ωB97M-V/SMD//B3LYP-D4 run on aqueous oxidation of the Ge-Ge bond of GeH3-GeH3 (a cluster model of germanium) by peracetic acid, oxidation in a single elementary step, 1 molar etchant, 3 more waters included explicitly (remark: this method missed its lab check; B3LYP-D4 and ωB97M-V disagree, so the saddle may be misplaced; probably too high, as this functional overestimates saddles with a long O-O bond; ωB97M-V's barriers for Ge and SiGe are far above those from measured etch rates) finished: base-10 logarithm of the per-bond Eyring rate in s⁻¹ at 25 °C and an etchant concentration of 1 mol L⁻¹ = -14.1, Eyring log(k_2/M⁻¹ s⁻¹) per bond at 25 °C and infinite dilution = -14.1
r2SCAN-D4/SMD//B3LYP-D4 run on HCl-induced splitting of Al(OH)2(H2O)-NHAl(OH)2(H2O) (AlN model cluster) at its Al–N bond under aqueous conditions, explicit solvation by 3 extra waters, 1 molar etchant in preassociated form, direct channel, not via an adduct (remark: this method missed its lab check; the change with temperature is unreliable; the metal has fewer neighbors than in many solids, so may react far more easily than its film; the metal may hold too few waters; ωB97M-V's barriers on metals are below measured ones; forms with a further bridge, which can be much lower, were left out) finished: log10 of the pseudo-first-order Eyring rate constant per bond in s⁻¹ at 80 °C and 1 mol/L preassociated etchant = 4.2
PBE0-D3(BJ)/SMD//B3LYP-D4 run on In-P bond breaking by acid hydrolysis (H3O⁺, aqueous) in the In(OH)2(H2O)-PH2 cluster model of InP, cluster-continuum, 1 added explicit waters, etchant at 1 M, hydrolysis path (remark: this method missed its lab check; the change with temperature is unreliable; the metal has fewer neighbors than in many solids, so may react far more easily than its film; the metal may hold too few waters; with so few waters the barrier may be far off; ωB97M-V's barriers on metals are below measured ones) finished: base-10 logarithm of the per-bond Eyring rate in s⁻¹ at 80 °C and an etchant concentration of 1 mol L⁻¹ = -1.1, base-10 logarithm of the per-bond Eyring rate in s⁻¹ at 160 °C and an etchant concentration of 1 mol L⁻¹ = 1.0
PBE0-D3(BJ)/SMD//B3LYP-D4 run on breaking of the Si-Si bond by HF in aqueous solution (SiGe modeled as the cluster Si(OH)3-Si(SiH3)2GeH3), explicit solvation by 3 further H2O, 1 mol dm⁻³ etchant, by an associative mechanism (remark: this method missed its lab check; the change with temperature is unreliable) finished: base-10 logarithm of the per-bond Eyring rate in s⁻¹ at 80 °C and an etchant concentration of 1 mol L⁻¹ = 3.8
r2SCAN-D4/SMD//B3LYP-D4 run on splitting of the silicon–chlorine bond of Si(SiH3)3–Cl (a cluster mimicking silicon etched with a halogen) by HF2⁻ in water, explicit solvation by 6 further H2O, 1 mol dm⁻³ etchant, by an associative mechanism (remark: this method missed its lab check; the change with temperature is unreliable; rough, as its top isn't a saddle) finished: base-10 logarithm of the per-bond Eyring rate in s⁻¹ at 80 °C and an etchant concentration of 1 mol L⁻¹ = 5.6
PBE0-D3(BJ)/SMD//B3LYP-D4 run on water-induced Si–O bond scission in aqueous SiF3-OSi(OH)3 (a molecular model of SiO2), model with 6 extra explicit waters, reacting associatively in pure water (remark: this method missed its lab check; the change with temperature is unreliable) finished: log10 of the per-bond transition state theory rate in s⁻¹ at 80 °C in pure H2O = 8.2, log10 of the per-bond transition state theory rate in s⁻¹ at 160 °C in pure H2O = 7.4
r2SCAN-D4/SMD//B3LYP-D4 run on acid hydrolysis of the Ta–N bond by aqueous H3O⁺ in the TaO(OH)2-NHTaO(OH)2 cluster model of an oxidized tantalum nitride surface, hydrolysis reaction, 3 additional explicit waters, etchant concentration 1 mol/L (remark: this method missed its lab check; the change with temperature is unreliable; the metal has fewer neighbors than in many solids, so may react far more easily than its film; the metal may hold too few waters; ωB97M-V's barriers on metals are below measured ones; forms with a further bridge, which can be much lower, were left out) finished: base-10 logarithm of the per-bond Eyring rate in s⁻¹ at 80 °C and an etchant concentration of 1 mol L⁻¹ = 6.5, base-10 logarithm of the per-bond Eyring rate in s⁻¹ at 160 °C and an etchant concentration of 1 mol L⁻¹ = 7.5
ωB97M-V/C-PCM//B3LYP-D4 run on the aqueous cleavage of the Si-As bond of SiH2(OH)-AsH2 (a cluster model of arsenic-doped silicon) by HF2⁻ with NH4⁺, 3 further explicit waters, etchant at 1 mol/L, its parts already together, associative path (remark: this method missed its lab check; the change with temperature is unreliable) finished: log10 of the pseudo-first-order Eyring rate constant per bond in s⁻¹ at 80 °C and 1 mol/L preassociated etchant = 4.1
r2SCAN-D4/SMD//B3LYP-D4 run on H2PO4⁻-assisted hydrolysis of the Si–N bond in Si(NHSiH3)3-NH2 (a silicon nitride cluster model) in aqueous solution, explicit solvation by 3 further H2O, 1 mol dm⁻³ etchant, by an associative mechanism (remark: this method missed its lab check; the change with temperature is unreliable; another of the molecules may react from a side branch more easily; ωB97M-V's Si-N barriers are far below those from measured etch rates) finished: base-10 logarithm of the per-bond Eyring rate in s⁻¹ at 80 °C and an etchant concentration of 1 mol L⁻¹ = 6.2
ωB97M-V/C-PCM//B3LYP-D4 run on the aqueous cleavage of the Zr-O bond of Zr(OH)3-OZr(OH)3 (a cluster model of ZrO2) by acid hydrolysis with H3O⁺, 3 further explicit waters, etchant at 1 mol/L, hydrolysis (remark: this method missed its lab check; the change with temperature is unreliable; the metal has fewer neighbors than in many solids, so may react far more easily than its film; the metal may hold too few waters; ωB97M-V's barriers on metals are below measured ones; forms with a further bridge, which can be much lower, were left out) finished: base-10 logarithm of the per-bond Eyring rate in s⁻¹ at 80 °C and an etchant concentration of 1 mol L⁻¹ = 4.0, base-10 logarithm of the per-bond Eyring rate in s⁻¹ at 160 °C and an etchant concentration of 1 mol L⁻¹ = 5.4
r2SCAN-D4/SMD//B3LYP-D4 run on OH⁻ attack on a Si(OH)F2-OSiH3 cluster representing SiO2 with Si–O bond rupture in aqueous medium, explicit solvation by 6 further H2O, 1 mol dm⁻³ etchant, by an associative mechanism (remark: this method missed its lab check; the change with temperature is unreliable) finished: base-10 logarithm of the per-bond Eyring rate in s⁻¹ at 80 °C and an etchant concentration of 1 mol L⁻¹ = 5.0
r2SCAN-D4/SMD//B3LYP-D4 run on aqueous cleavage of the Si-O bond of Si(OH)3-OB(OH)3⁻ (a cluster model of borosilicate glass) by H3PO4 with H3O⁺, 3 additional explicit water molecules, 1 M preassociated etchant, associative pathway (remark: this method missed its lab check; the change with temperature is unreliable) finished: log10 of the pseudo-first-order Eyring rate constant per bond in s⁻¹ at 80 °C and 1 mol/L preassociated etchant = 4.1, log10 of the pseudo-first-order Eyring rate constant per bond in s⁻¹ at 160 °C and 1 mol/L preassociated etchant = 5.6
r2SCAN-D4/SMD//B3LYP-D4 run on attack of aqueous OH⁻ that breaks the Si–Si bond of the Si cluster model Si(OH)3-Si(OH)3, explicit solvation by 3 further H2O, 1 mol dm⁻³ etchant, by an associative mechanism (remark: this method missed its lab check; the change with temperature is unreliable; B3LYP-D4 and ωB97M-V disagree, so the saddle may be misplaced) finished: base-10 logarithm of the per-bond Eyring rate in s⁻¹ at 80 °C and an etchant concentration of 1 mol L⁻¹ = 3.3
r2SCAN-D4/SMD//B3LYP-D4 run on Si-C scission of SiF3-CH2Cl by undissociated HF in water, modelling a low-k film before or after plasma exposure, explicit solvation by 3 further H2O, 1 mol dm⁻³ etchant, by an associative mechanism (remark: this method missed its lab check; the change with temperature is unreliable) finished: base-10 logarithm of the per-bond Eyring rate in s⁻¹ at 80 °C and an etchant concentration of 1 mol L⁻¹ = -5.3
ωB97M-V/C-PCM//B3LYP-D4 run on aqueous oxidation of the Si-H bond of Si-H at a corner of a ten-atom cage cut from silicon and capped with H, as on a (111) face (a cluster model of silicon) by H2O2 with HCl, one-step oxidation mechanism, with 3 additional explicit waters, etchant as a preformed complex at 1 M (remark: this method missed its lab check; the change with temperature is unreliable; B3LYP-D4 and ωB97M-V disagree, so the saddle may be misplaced; probably too high, as this functional overestimates saddles with a long O-O bond) finished: log10 of the pseudo-first-order Eyring rate constant per bond in s⁻¹ at 80 °C and 1 mol/L preassociated etchant = -9.1
ωB97M-V/C-PCM//B3LYP-D4 run on the aqueous cleavage of the Si-Br bond of Si(SiH3)3-Br (a cluster model of silicon after a halogen's etch) by water, 2 further explicit waters, in pure water, associative path (remark: this method missed its lab check; the change with temperature is unreliable; rough, as its top isn't a saddle) finished: log10 of the per-bond transition state theory rate in s⁻¹ at 80 °C in pure H2O = 7.2, log10 of the per-bond transition state theory rate in s⁻¹ at 160 °C in pure H2O = 6.9